Calculated properties

- w-boron monoarsenide: DFT (PBE) energy of formation 0.01 eV/atom
- Pb$_{2}$FeCoO$_{6}$ in Fm$\bar{3}$m, at 8 GPa: vdW-DF-cx density of states within about 0.2 eV of the Fermi level 0.582 states/eV per atom, spin polarisation near the Fermi level -9.67 %, largest spin moment on one atom 2.467 μB
- Y$_{2}$Sc$_{2}$AlInN$_{6}$ in P2/m, -4.5% biaxial strain in the (001) plane: r2SCAN meta-GGA volume 11.5 Å³/atom
- CdPbS$_{2}$ in P4/mmm: LAK (remark: doubtful: it includes the strain energy of another functional's geometry) energy of formation -0.30 eV/atom
- SbCrO$_{3}$ in P4mm, at 6 GPa: DFT (PBEsol) (remark: doubtful) density of states within about 0.2 eV of the Fermi level 0.122 states/eV per atom, spin polarisation near the Fermi level 81.13 %
- Sc$_{2}$YN$_{3}$ in Immm: SCAN calculated band gap 0.42 eV
- Al$_{8}$Te$_{4}$Se$_{3}$S in P3m1, -3.6% biaxial strain in the (0001) plane: PBE+D3(BJ) (remark: doubtful) mean electron mass 0.59 m_e
- Cs3AlF6 in Fm-3m: DFT (PBE) lowest optical phonon at the zone centre (negative if imaginary) -40.54 cm⁻¹
- AgPd$_{2}$AuIn$_{2}$ in P3m1, +1.6% biaxial strain in the (11-20) plane: DFT (PBEsol) (remark: doubtful) longest distance from Ag to its first shell of neighbours 3.440 Å
- Fe$_{2}$CoMnB$_{4}$ in Pm: PET-OMat-S (machine-learned potential) shear modulus (Hill average) 149.8 GPa, Young's modulus (Hill average) 375.0 GPa
- Ga$_{2}$AlPAs$_{2}$ in P3m1, +2.4% uniaxial strain along [0001], other dimensions held: PBE0@PBE calculated smallest direct gap 2.033 eV
- ordered ZnTe$_{0.75}$S$_{0.25}$ in Cm: Stillinger-Weber (force field) bulk modulus 77 GPa